Simulation summary

r2SCAN predicts that TaHfN2 [P-6m2] has an E_f of -1.59 eV/atom. r2SCAN+D3(BJ) gives ZrW2TaSe6S2 [Pm] an E_f of -0.89 eV/atom. PET-OMAD-S (machine-learned potential) gives ordered Sc0.75Al0.125In0.125N [P2] an E_f of -1.66 eV/atom. r2SCAN+D3(BJ)+SOC predicts that an atomically thin sheet of ZrTe2 [P-3m1] (1 ML) (remark: doubtful: it includes the strain energy of another functional's geometry) has an E_f of -0.94 eV/atom. PBE predicts that TaN [P-62m] has an E_f of -1.19 eV/atom. Experiment gives TaN (hexagonal) a formation enthalpy of -251 kJ/mol (298 K). PBE predicts that ordered PbHf0.25Zr0.25Ti0.5O3 [I4mm] (remark: doubtful: it includes the strain energy of another functional's geometry) has an E_f of -2.37 eV/atom. MACE-MPA-0 (machine-learned potential) gives ordered Mg0.5Zn0.5Sn0.5Ge0.5O3 [R3] an E_f of -1.97 eV/atom. PBEsol gives SnPb4Te5 [R-3m] an E_f of -0.36 eV/atom. r2SCAN gives Mg2ZrO4 [I-42d] an E_f of -3.10 eV/atom. revTPSS gives AlLiO2 [P41212] (remark: doubtful: it includes the strain energy of another functional's geometry) an E_f of -2.75 eV/atom. Measurements on it find a formation enthalpy of -1188.7 kJ/mol, or -3.0799 eV/atom (γ, 298.15 K, solution calorimetry). WC predicts that HfCoNiSi2 [C2/m] (remark: doubtful: it includes the strain energy of another functional's geometry) has an E_f of -0.79 eV/atom. PBE+D3(BJ) predicts that an atomically thin sheet of ordered Sb2S1.5Te1.5 [Cm] (1 ML) has an E_f of -0.12 eV/atom.